compound & space group & case & theory & work function [eV] & experimental value \\
\hline
(110)-oriented cubic Pa₃Th surface & Pm3̄m & - & DFT-PBE & 3.28 & - \\
(100)-oriented tetragonal Nb₃B₂ surface & P4/mbm & - & DFT-PBE & 3.85 & Nb3B2 (P4/mbm): work function 3.3 eV (thermionic emission) \\
(010)-oriented orthorhombic RhBa surface & Cmcm & - & DFT (r2SCAN) & 2.12 & - \\
(001)-oriented tetragonal LuLaSi surface & I4/mmm & - & r2SCAN+rVV10 & 2.55 & - \\
(001)-oriented tetragonal GaHfSb surface & I4/mmm & - & DFT (r2SCAN) & 4.86 & - \\
(101̄2)-oriented hexagonal AuPrSi surface & P6₃/mmc & - & DFT (r2SCAN) & 3.56 & - \\
MoSi2-type Hf2Cu & I4/mmm & (110) surface & r2SCAN+rVV10 & 4.10 & - \\
ZrPd2 & I4/mmm & (112) surface & DFT (r2SCAN) & 3.89 & - \\